| crystal | space group | case | functional | remark | result |
|---|---|---|---|---|---|
| gadolinium yttrium scandium oxide GdY3Sc4O12 | Pm, monoclinic | - | r2SCAN | - | hole mass (harmonic mean over directions) 1.015 m_e; shear modulus (Hill average) 89.19 GPa; Young's modulus (Hill average) 229.3 GPa; highest zone-centre vibration of the computed cell 665.6 cm⁻¹; largest spin moment on one atom 6.915 μB; energy of mixing from GdScO3 and YScO3 in the Pnma structure 0.441 meV/atom |
| La-Bi compound LaBi3 | I4/mmm, tetragonal | (100) surface plane, 4.7 Å film | r2SCAN | - | mean distance to the nearest neighbour 3.237 Å; distance between the film's outermost nuclei 2.979 Å; shortest distance between two atoms 3.203 Å |
| Au-Cu-Zn compound AuCu2Zn | I-4m2, tetragonal | (100) surface plane, 3.8 Å film | HSEsol | doubtful: it includes the strain energy of another functional's geometry | surface energy 1.45 J/m² |
| gallium oxide GaO | Immm, orthorhombic | (010) surface plane, 6.0 Å film | r2SCAN | - | electron affinity 2.94 eV |
| Sc3SbTe2 | C2/c | - | WC | - | density of states within about 0.4 eV of the Fermi level 0.669 states/eV per atom |
| Sr-Cu-Sn compound SrCuSn2 | - | thin film exposing the (001) face, about 9 Å thick | HSE12s | - | work function 4.05 eV |
| Ruddlesden-Popper Cd2Cl7Rb3 | - | - | r2SCAN | - | formation energy -1.84 eV per atom |
| Ca-Mg-Pt-Al compound CaMgPt2Al | - | thin film exposing the (100) face, about 10 Å thick, with Zn for the outermost Al | HSE06 | doubtful | density of states within about 0.2 eV of the Fermi level 0.332 states/eV per atom |
| SrCa5O6 | C2/m | (010) surface, 10.3 Å film | PBEsol | - | surface energy 1.63 J/m² |
| Zr2TiN | Immm | (100) surface, 4.9 Å film | HSE06 | - | density of states within about 0.2 eV of the Fermi level 0.419 states/eV per atom |
| Na2ZnPH | P21/m | - | r2SCAN | - | volume 16.9 Å³ per atom |
| SrRh2SiGe | P4/nmm | - | PET-OMat-S (machine-learned potential) | without LO-TO splitting | highest zone-center phonon frequency 343 cm⁻¹ |
| ClCsF6 | R-3, rhombohedral | - | PBEsol | - | formation energy -1.31 eV per atom |
| Rh-Pd-Ni compound RhPd4Ni4 | I4/mmm, tetragonal | (100) surface plane, 7.9 Å film | r2SCAN+rVV10 | - | net magnetic moment 0.68 μB per atom |
| Ag-Cu-Al compound Ag3Cu2Al3 | P3m1, trigonal | (11-20) surface plane, 4.3 Å film | LDA | doubtful | density of states within about 0.2 eV of the Fermi level 0.395 states/eV per atom |
| Ga3In5P5Sb3 | P1, triclinic | - | SCAN0 | - | calculated widest gap near the Fermi level 1.329 eV; calculated gap between filled and empty levels 1.329 eV |
| titanium telluride Ti5Te4 | I4/m, tetragonal | manganese replacing titanium (12-fold site), 10% Mn | PBEsol | - | density of states within about 0.4 eV of the Fermi level 0.810 states/eV per atom; spin polarisation near the Fermi level 3.90 %; largest spin moment on one atom 2.627 μB |
| Au2BaSSe3Sn | P1, triclinic | - | r2SCAN | - | volume 29.1 Å³ per atom |
| CuGaHg2S3Te | Cm, monoclinic | - | PBEsol | - | volume 23.7 Å³ per atom |
| Sc4Ru3Pd | P4/mmm | neutral Ru vacancy (site 2 of 3), 32-atom cell | r2SCAN | - | density of states within about 0.4 eV of the Fermi level 0.460 states/eV per atom |
| tantalum niobium molybdenum selenide TaNbMo2Se8 | Cm, monoclinic | - | MS-B86bl | doubtful: it includes the strain energy of another functional's geometry | energy of mixing from TaMoSe4 and NbMoSe4 in the C2/m structure -0.123 meV/atom |
| PbCd3SSe3 | Pmm2 | Cu substituting for Pb, 1 in 4 | r2SCAN+rVV10 | doubtful: it includes the strain energy of another functional's geometry | substitution energy 0.48 eV |
| scandium bismuth oxide ScBiO3 | P-1, triclinic | neutral scandium-on-bismuth antisite, 30-atom cell | r2SCAN | doubtful: the cells may differ in a second way, such as a distortion that only some of them made, so their differences needn't come from the stated change | mean outward shift of the defect site's first shell of neighbours -0.165 Å; largest shift of a host atom 0.536 Å |
| Mg2Cd6S3Se5 | Cm | neutral Se-on-S antisite (site 3 of 3), 32-atom cell, from the pure elements | PET-MAD-S 1.6 (machine-learned potential) | - | formation energy 0.16 eV |